| compound | symmetry | system | theory | remark | result |
|---|---|---|---|---|---|
| copper dialuminide (CuAl2) | I4/mcm | freestanding (100) thin film (t = 0.8 nm), 8-layer slab, Al-terminated on both sides, outermost Al–Al interlayer spacing 1.09 Å before relaxation | RPBE on rescaled r2SCAN geometries | - | density of states at the Fermi level 0.238 states/(eV atom) |
| titanium mononitride (TiN) | Fm-3m | freestanding (100) thin film (t = 1.48 nm), number of atomic layers N = 7 | RPBE on rescaled r2SCAN geometries | - | density of states at the Fermi level 0.467 states/(eV atom) |
| tantalum monocarbide (TaC) | Fm-3m | randomly distributed Ta vacancies, 12.0 defects per 100 lattice sites, i.e. 24% of the Ta sublattice | r2SCAN on PBEsol geometries | some light atoms bonded to each other | density of states at the Fermi level 0.28 states/(eV atom) |
| cobalt monosilicide (CoSi) | P213 | random distribution of B on the Si sublattice, 3.1 defects per 100 lattice sites, i.e. 6% of the Si sublattice | r2SCAN on PBEsol geometries | - | density of states at the Fermi level 0.45 states/(eV atom) |
| ruthenium metal (Ru) | P63/mmc | freestanding (11-20) thin film (t = 0.27 nm), number of atomic layers N = 2 | PBEsol on rescaled r2SCAN geometries | functionals differ widely on its moments | density of states at the Fermi level 1.92 states/(eV atom) |
| titanium disilicide (TiSi2) | Fddd | randomly distributed Ti vacancies, 11.9 defects per 100 lattice sites, i.e. 36% of the Ti sublattice | r2SCAN on PBEsol geometries | - | density of states at the Fermi level 0.41 states/(eV atom) |
| molybdenum phosphide (MoP) | P-6m2 | freestanding (10-10) thin film (t = 0.84 nm), non-symmetric slab, 6 layers of atoms, phosphorus-terminated upper face decorated with ordered fluorine adatoms at an areal density of 9.7 nm⁻² | PBEsol + non-self-consistent spin-orbit coupling on rescaled r2SCAN geometries | - | DOS at EF per conductor atom 0.681 states/(eV atom) |
| niobium arsenide (NbAs) | I41md | unsupported nanowire of diameter 1.02 nm with its axis along [100], made, Nb8As8 per period, 16 atoms in total | DFT-r2SCAN | partly reconstructed from the ideal cut; magnetic here, unlike the bulk, perhaps spuriously | density of states at the Fermi level 0.388 states/(eV atom) |
| Os | P63/mmc | free-standing 1.5 nm diameter [0001] nanowire, 54 atoms per repeat | DFT-r2SCAN | magnetic here, unlike the bulk, perhaps spuriously; functionals differ widely on its moments | density of states at the Fermi level 0.875 states/(eV atom) |
| RhAl | Pm-3m | free-standing 4 nm thick (110) film, 19 atomic layers | RPBE on rescaled r2SCAN geometries | - | density of states at the Fermi level 0.275 states/(eV atom) |
| ruthenium aluminide (RuAl) | Pm-3m | random distribution of Cl on the Ru sublattice, 6.1 defects per 100 lattice sites, i.e. 12% of the Ru sublattice | r2SCAN on PBEsol geometries | many defects may have changed form on relaxing | density of states at the Fermi level 0.50 states/(eV atom) |
| iridium monosilicide (IrSi) | Pnma | freestanding (100) thin film (t = 0.55 nm), atomic layers: 6, termination: Si on Ir (both surfaces), as-cut outer layer spacing: 1.00 Å | PBEsol on rescaled r2SCAN geometries | - | density of states at the Fermi level 0.575 states/(eV atom) |
| tungsten disilicide (WSi2) | I4/mmm | unsupported nanowire of diameter 0.82 nm with its axis along [110], made, W6Si12 per period, 18 atoms in total | PBEsol on rescaled r2SCAN geometries | partly reconstructed from the ideal cut | density of states at the Fermi level 0.647 states/(eV atom) |
| amorphous Cu80N20 | - | melt-quenched | LDA on PBEsol geometries | some light atoms bonded to each other; partly a metal with trapped N2 molecules; its elements have begun to separate, so it may depend on the cell's size; not fully relaxed; a learned potential made the glass | density of states at the Fermi level 0.27 states/(eV atom) |
| WC | P-6m2 | free-standing 0.76 nm thick (10-10) film, 6 atomic layers, unlike faces with the top one C-terminated | RPBE on rescaled r2SCAN geometries | a lower magnetic state may have been missed; functionals differ widely on its moments | density of states at the Fermi level 0.670 states/(eV atom) |
| iridium (Ir) | Fm-3m | freestanding (111) thin film (t = 0.67 nm), number of atomic layers N = 3 | RPBE on rescaled r2SCAN geometries | - | density of states at the Fermi level 1.36 states/(eV atom) |
| tantalum mononitride (TaN) | P-6m2 | random distribution of Cl on the N sublattice, 5.9 defects per 100 lattice sites, i.e. 12% of the N sublattice | r2SCAN on PBEsol geometries | - | density of states at the Fermi level 0.25 states/(eV atom) |
| platinum silicide (PtSi) | Pnma | atomic site-swapping disorder, S_LRO = 0.90, versus 1 for the ordered crystal and 0 for random site occupancy | DFT-PBEsol | the perfect host distorts too | density of states at the Fermi level 0.26 states/(eV atom); total energy per atom referenced to the perfect lattice 0.083 eV/atom |
| IrAl | Pm-3m | free-standing 3.14 nm thick (100) film, 21 atomic layers, both faces Al-terminated | PBEsol on rescaled r2SCAN geometries | - | density of states at the Fermi level 0.308 states/(eV atom) |
| nickel monosilicide (NiSi) | Pnma | freestanding (010) thin film (t = 1.84 nm), number of atomic layers N = 11 | RPBE on rescaled r2SCAN geometries | - | density of states at the Fermi level 0.390 states/(eV atom) |
| scandium trialuminide (Al3Sc) | Pm-3m | nitrogen atoms inserted at random interstitial positions, 2.9 defects per 100 lattice sites | DFT-PBEsol | - | density of states at the Fermi level 0.34 states/(eV atom) |
| HfN | Fm-3m | randomly placed Hf vacancies, 12.0 per 100 lattice sites, or 24% of the Hf sites | r2SCAN on PBEsol geometries | - | density of states at the Fermi level 0.071 states/(eV atom) |
| nickel monoaluminide (NiAl) | Pm-3m | randomly distributed Al vacancies, 11.8 defects per 100 lattice sites, i.e. 24% of the Al sublattice | DFT-PBEsol | many defects may have changed form on relaxing; not fully relaxed | density of states at the Fermi level 0.54 states/(eV atom) |
| Mo | Im-3m | free-standing 0.47 nm diameter [111] nanowire, 3 atoms per repeat | PBEsol + non-self-consistent spin-orbit coupling on rescaled r2SCAN geometries | the relaxation wasn't fully converged; functionals differ widely on its moments | density of states at the Fermi level 1.93 states/(eV atom) |
| copper (Cu) | Fm-3m | freestanding (111) thin film (t = 1.45 nm), number of atomic layers N = 7 | RPBE on rescaled r2SCAN geometries | - | density of states at the Fermi level 0.333 states/(eV atom) |
| niobium phosphide (NbP) | I41md | unsupported nanowire of diameter 0.78 nm with its axis along [100], made, Nb5P5 per period, 10 atoms in total | RPBE on rescaled r2SCAN geometries | - | density of states at the Fermi level 0.483 states/(eV atom) |
| tungsten (W) | Im-3m | freestanding (111) thin film (t = 1.19 nm), number of atomic layers N = 13 | RPBE on rescaled r2SCAN geometries | - | density of states at the Fermi level 0.555 states/(eV atom) |
| zirconium mononitride (ZrN) | Fm-3m | random distribution of O on the N sublattice, 2.9 defects per 100 lattice sites, i.e. 6% of the N sublattice | DFT-PBEsol | - | density of states at the Fermi level 0.31 states/(eV atom) |
| Cu3Al | Pmmn | atomic site-swapping disorder, S_LRO = 0.75, versus 1 for the ordered crystal and 0 for random site occupancy | LDA on PBEsol geometries | - | density of states at the Fermi level 0.32 states/(eV atom); total energy per atom referenced to the perfect lattice 0.036 eV/atom |
| cobalt disilicide (CoSi2) | Fm-3m | freestanding (100) thin film (t = 3.1 nm), 23 atomic layers, symmetric Si termination | RPBE on rescaled r2SCAN geometries | - | density of states at the Fermi level 0.388 states/(eV atom) |
| gold (Au) | Fm-3m | freestanding (110) thin film (t = 0.44 nm), number of atomic layers N = 3 | RPBE on rescaled r2SCAN geometries | - | density of states at the Fermi level 0.353 states/(eV atom) |
| niobium metal (Nb) | Im-3m | unsupported nanowire of diameter 1.97 nm with its axis along [111], made, 48 atoms/cell | PBEsol on rescaled r2SCAN geometries | - | density of states at the Fermi level 1.18 states/(eV atom) |